compound & symmetry & case & theory & remark & result \\
\hline
monoclinic HfO2 & P21/c & W on Hf's site next to a vacancy of O, on the O site with 4 Hf neighbours at a mean 2.20 Å, net spin 2 μB at charge 0 and 3 μB at charge -1, in a metastable form at charge -1 & HISS & such values missed their lab check & relaxation energy (charge 0, from the geometry of charge -1) 0.88 eV; Huang Rhys factor (charge 0, from the geometry of charge -1) 26; effective phonon energy (charge 0, along the 0/-1 configuration coordinate) 26 meV; relaxation energy (charge -1, from the geometry of charge 0) 0.82 eV; Huang Rhys factor (charge -1, from the geometry of charge 0) 24; effective phonon energy (charge -1, along the 0/-1 configuration coordinate) 26 meV \\
4H-SiC & - & S substituting for C paired with H at an interstitial site, C(k) site, total magnetization 0 μ_B (q = +3) and 1 μ_B (q = +2) & HSE06 & a lower electronic state was found; it has rearranged away from the named sites; one charge is never the lowest (negative U); the pair isn't bound at some charges; such values missed their lab check & relaxation energy (charge +3, from the geometry of charge +2) 2.63 eV \\